AgCoF4 (space group Cmmm) by TASK (remark: not the ground state) -> net moment 0.67 μB/atom
Mn4RhTa (space group F-43m), rhodium-site ruthenium, site fraction 1/4 by rMS-RPBEl (remark: doubtful: it includes the strain energy of another functional's geometry) -> substitution energy 0.13 eV